Formula  Space group  Case  Method  Remark  Result
CCCC(CF₃)O on the (101) face of Al/Cu-terminated θ-CuAl₂  -  -  r2SCAN+rVV10//rev-vdW-DF2  the same calculation in rev-vdW-DF2 missed its lab check; the surface itself rearranges  reaction energy of formation from gaseous CH₄, H₂O, HF and H₂ 9.44 eV
alpha-quartz SiO₂  -  B_{Si}–P_{Si} center, total magnetization (μB): 1 for q = +1, 0 for q = 0, metastable minimum for q = 0  r²SCAN  such energies were too low in their lab check  Eem^vert (e⁻ capture, initial q = +1) 5.52 eV; vertical excitation energy from the VBM to the defect level, initial charge state +1 1.08 eV
an In vacancy near the interface of Al2O3 on cation-terminated In0.5Ga0.5As(001)  -  0.3 Å into the In0.5Ga0.5As from interface 2, the lower cation-terminated (001) face of In0.5Ga0.5As against Al2O3, at a site bonded to 2 As + 3 O  r²SCAN  one site in one model; shallow levels aren't counted; the defect moves or rebonds away from this site; includes a wider rearrangement of the stack  stable defect charge at EF − EV = 0, with EV that of In₀.₅Ga₀.₅As 1 e; lowest-energy charge state with the Fermi level at the In₀.₅Ga₀.₅As CBM -1 e
m-HfO₂(001)/a-SiO₂ heterostructure  -  O atom (bonded to 4 Hf at 2.13 to 2.25 Å; 3.0 Å from the defect's centre; 2.7 Å into the monoclinic HfO2 from the interface) at an O vacancy (charge 0; 3.5 Å into the monoclinic HfO2 from the interface) in a stack  PBEsol ΔSCF on HSE06 geometries  atoms' shifts narrowly missed their lab check; one small model of the interface  ΔEB(O 1s) relative to the same atom in the defect-free system -0.06 eV; O 1s ΔBE, initial-state part (with defect minus without, same atom) -0.02 eV; contribution of final-state screening to the oxygen 1s XPS shift compared with the same atom without the defect -0.04 eV
H diffusion toward the bulk at the Al-terminated NiAl(100) surface  -  H coverage 1.5 × 10¹⁴ cm⁻², on-surface → subsurface (to 2.15 Å depth), lowest-energy site for each  BEEF-vdW on rescaled rev-vdW-DF2 geometries  not checked against measurements  overall energy barrier without zero-point correction 1.55 eV
near-interface V_N–H defect in the HfO₂/GaN(0001) stack  -  Ga-face GaN(0001)/HfO₂, interface no. 1, 1.5 Å on the GaN side  HSE  one site in one model; the defect moves or rebonds away from this site; includes a wider rearrangement of the stack; the passivant doesn't stay bonded at the defect; its depth differs with its charge; not checked against measurements  dissociation energy for release of a free H atom, defect charge q = +3 in both initial and final states 1.87 eV; dissociation energy for release of a free H atom, defect charge q = +2 in both initial and final states 2.53 eV; Eb vs. free H atom (EF = EV of GaN, positive when bound) 4.95 eV; binding energy relative to an isolated H atom with the Fermi level at midgap of GaN (positive = bound) 3.35 eV
TiB₂  P6/mmm  Au diffusing by the vacancy mechanism, substitutional on the Ti site, paired with V_Ti  optB86b-vdW on r2SCAN geometries  the same calculation in r2SCAN missed its lab check; may not be converged with the cell's size; an upper bound  diffusion activation energy at constant vacancy concentration 4.70 eV
amorphous In-Ga oxide (In:Ga = 3:1)  -  In atom (bonded to 5 O at 2.09 to 2.17 Å), defect-free, quenched sample 7  r2SCAN with semicore states  such values missed their lab check, which had only other elements; a learned potential made the glass  ¹¹⁵In C_Q 199 MHz
tetragonal SrTiO3  I4/mcm  Hg on Ti's site, net spin 1 μB at charge -1 and 0 μB at charge -2  DD-r2SCAN  one charge is never the lowest (negative U); the carrier changes its orbital on the way; depends on the cell's size; may include a distortion of the host itself; from an extrapolated curve; such barriers missed their lab check, and real ones can be far lower  classical hole trapping barrier from configuration-coordinate potential energy curves, defect charge -2 before capture 0.01 eV
NH₂ on Me-amd-precovered Ru(10-15) (2.4 Me-amd/nm²)  -  1.69 nm² cell, Me-amd: N,N'-dimethylacetamidinate  RPBE//rev-vdW-DF2  the same calculation in rev-vdW-DF2 missed its lab check on clean surfaces  ΔEf [NH₃(g)/H₂(g) reference] 0.11 eV
gaseous Al(allyl)Me2  -  name: (allyl)dimethylaluminium  binary-encounter-Bethe (BEB) theory on Hartree-Fock orbitals with an ωB97M-V threshold  this method missed its lab check  peak electron-impact TICS 16.4 Å²
ZnInGaO₄  R3m  Be_{Ga}, ordered host, defect in charge state +1  HSE  -  d(Be–O) for the 5th nearest O atom 2.43 Å; k_stretch(Be–O) for the 5th nearest O 0.5 eV/Å²
unsupported 6-cation-layer Hf₀.₅Zr₀.₅O₂ (-111) slab cleaved from the monoclinic P21/c phase  -  Hf and Zr in alternate planes, bare, doped with 1 La for Hf and 1 F for O per 44 Å² cell, dopants in the outermost cation layer  LDA on r2SCAN+rVV10 geometries  the same calculation in r2SCAN+rVV10 missed its lab check  energy of segregation from the slab's innermost layers (negative when energetically favourable) -2.370 eV per La
Nb  Im-3m  N on an interstitial site at the 1/2⟨111⟩ dislocation of screw character, Burgers vector b = 1/2⟨111⟩, ξ = ⟨111⟩, linear defect density of 1 per 8.5 Å  RPBE on PBEsol geometries  the same calculation in r2SCAN missed its lab check in other metals  segregation energy to the dislocation, sign chosen so that positive means attraction 0.16 eV
interstitial-type H defect near the boundary of non-crystalline HfO₂ on non-crystalline Al₂O₃  -  1.1 Å into the amorphous Al₂O₃ from interface 1, bonded to 1 O in charge +1 and to 1 Al + 1 Hf in charge -1, EF at the VBM of amorphous HfO₂, vs. H₂ molecules  HSE  one site in one model; its depth differs with its charge; not checked against measurements  ΔHf (q = +1) -2.97 eV
amorphous GaZnO_x (Ga/Zn = 1/1)  -  Zn atom (neighbours O at 1.90, 1.95 and 2.04 Å; nearest metal Ga at 2.68 Å; 2.38 Å from the defect) at an O vacancy (charge +1; the missing O was bonded to 2 Ga and 1 Zn; nearest metals Ga at 1.6 Å, Ga at 2.0 Å, Zn at 2.4 Å, Zn at 3.1 Å and Zn at 3.2 Å)  r²SCAN  a learned potential made the glass; this form is never the stable one in HSE06  s-orbital spin population in the atom's PAW sphere 0.031 electrons; p contribution to the atom's net spin in its projector augmented-wave (PAW) sphere 0.052 electrons; atomic d spin population ρd within the PAW radius 0.022 electrons
HCN* dissociation to CN* + H* at the (111) surface of platinum  -  -  rev-vdW-DF2  this method missed its lab check  energy barrier for the surface reaction from the adsorbed initial state 0.97 eV; ETS − E(gas-phase reactant) -0.15 eV
dissociation of adsorbed CH₃C(C)NCCHN into adsorbed CH₃C(C)NC and HCN on mixed Al/Co-terminated CoAl(110) precovered with 14.3 aluminum atoms per nm²  -  surface cell area 0.91 nm²  harmonic transition-state theory on rev-vdW-DF2  this method missed its lab check on clean surfaces' barriers; an adsorbed state may be short-lived; the barrier may be too high, as the path starts above the reactants' lowest state; the surface itself rearranges; the barrier may be too low, as DFT didn't follow the whole path  log10(kf/s⁻¹) at 200 °C -5.3; log10(kf/s⁻¹) at 300 °C -2.0; log10(kf/s⁻¹) at 400 °C 0.4
elementary step Si₃H₈* → SiH₃SiHSiH₃* + H* on the F-precovered (5.1 per nm²) Si-terminated PtSi(011) surface, axes b < a < c  -  surface cell area 1.58 nm²  r2SCAN+rVV10//rev-vdW-DF2  the same calculation in rev-vdW-DF2 missed its lab check on clean surfaces' barriers; it binds differently on the clean surface  ΔEa,app (covered − clean), with gas-phase reference states 0.21 eV
InN  -  Mo_{In}, charge state +3, free-carrier scattering neglected, defect concentration 1 × 10²⁰ cm⁻³, directionally averaged  PBEsol (partly with r2SCAN force constants) + T-matrix and Boltzmann transport  the same calculation in r2SCAN missed its lab check on dopants that give free carriers; the change in the bonds probably reaches beyond the atoms calculated; from a small supercell, whose images affect the defect strongly; the host's gap nearly or wholly closes in this functional  phonon thermal conductivity at 300 K with the defect's mass mismatch but unchanged force constants 104 W m-1 K-1
WF(OH)₄(H₂O)⁻ (aq)  -  octahedral coordination, spin triplet  ωB97M-V/SMD//B3LYP-D4 with no outer waters  -  W-F bond order (Wiberg) 0.43; min. W–O(hydroxo) Wiberg bond order (WBO) 0.56; maximum tungsten–hydroxide bond order (Wiberg) 0.81; Wiberg bond index between tungsten and the aqua ligand 0.24
aqueous conversion of [Cr(C6H5O7)(OH)(H2O)2]⁻ (octahedral, quartet, ligand bound by 1 alcohol O and 2 carboxyl O, protonated at carboxyl O) to [Cr(C6H4O7)(H2O)3]⁻ (octahedral, quartet, ligand bound by 1 alcohol O and 2 carboxyl O)  -  balanced by liquid water; ligand, in any protonation state: citrate  ωB97M-V/SMD//B3LYP-D4 with no outer waters  not checked against measurements  standard-state Gibbs free energy change (25 °C) 17.5 kJ mol⁻¹
diamond (C)  -  Cᵢ, q = -2, point group Cs  HSE06 at r2SCAN's lattice  the structure may be metastable in r2SCAN  smallest bond length r(C–C) in the defect center 1.334 Å
free-standing α-PbO₂-type (Pbcn) SnO₂(001) slab with 10 cation layers  -  bare slab, Miller indices for a 4.7 × 5.7 × 5.2 Å cell  LDA on r2SCAN+rVV10 geometries  not checked against measurements  specific surface energy (mean of both faces) 1.77 J m-2; excess energy over the rutile-type (P42/mnm) bulk crystal 336.0 meV per cation; energy of the bulk counterpart above bulk rutile (P42/mnm) 36.8 meV per cation; magnitude of the vacuum potential step across the slab 0.00 eV